Mg2Sc2Ir4B (I4/mmm) was studied in r2SCAN, where its lattice parameter a equals 6.014 Å, its c lattice constant equals 7.543 Å, its crystal density equals 11.18 g/cm^3 and its average nearest-neighbour interatomic distance equals 2.276 Å.
trigonal tin zinc sulfide (SnZnS₂) (No. 164) was studied in PBEsol, where its compression modulus equals 72 GPa.
tetragonal Hf-Mo-W-Co compound Hf₆MoWCo₄ (No. 139) was studied in PBEsol, where its volume per atom equals 16.0 Å^3/atom.
orthorhombic Cr-Ir compound Cr₂Ir (No. 63) was studied in r2SCAN, where its longest Cr bond length in the first coordination shell equals 2.727 Å.
Cd2Zn5S5Te2 (R3m) was studied in Stillinger-Weber (force field), where its modulus of rigidity (Hill average) equals 37.57 GPa, its Young's modulus (Voigt–Reuss–Hill average) equals 98.98 GPa, its elastic stiffness c11 equals 161.4 GPa, its elastic stiffness c12 equals 73.63 GPa, its elastic stiffness c13 equals 55.90 GPa and its elastic stiffness c33 equals 128.6 GPa.
Within MACE-MPA-0 (machine-learned potential), rhombohedral Al₃B₂P₃Sb₂ (No. 160) is found to have a heat of formation of -0.08 eV per atom.
Within PET-OMat-S (machine-learned potential), hexagonal Zr-Au-Zn compound ZrAuZn (No. 194) is found to have a lowest optical-branch frequency at the BZ center (negative for an imaginary mode) of 84.03 cm-1.
Within PET-MAD-S 1.6 (machine-learned potential), SnGe (F-43m) (-2.25% biaxial strain in the (110) plane, other dimensions held) is found to have an elastic strain energy of 11.07 meV per atom and a mean in-plane stress σ∥ (positive = tensile) of -2.829 GPa.